{"compound": "Ga7AlAs8", "space_group": "#216", "system": "aluminum-site lithium, an ordered alloy", "method": "DFT-r2SCAN", "Bader charge of the Li atom (defect charge -2) [e]": 0.84}
{"compound": "tetragonal PbTiO3", "space_group": "P4mm", "system": "interstitial Li", "method": "DFT-r2SCAN", "Bader charge of the Li atom (defect charge +1) [e]": 0.87}
{"compound": "hexagonal La2O3", "space_group": "#164", "system": "lanthanum-site lithium", "method": "DFT-r2SCAN", "remark": "this charge state isn't settled", "Bader charge of the Li atom (defect charge +1) [e]": 0.90}